DFT results

compound & space group & case & theory & result & observed \\
\hline
ZnTe & F-43m & +3.38% shear strain between [110] and [001] & GLLB-SC & calculated band gap 1.7 eV & unstrained ZnTe (F-43m): band gap = 2.26 eV (298 K) \\
Ga4AlN2As3 & R3m, rhombohedral & at 15 GPa & r²SCAN & mean atomic volume 16 A^3/atom & - \\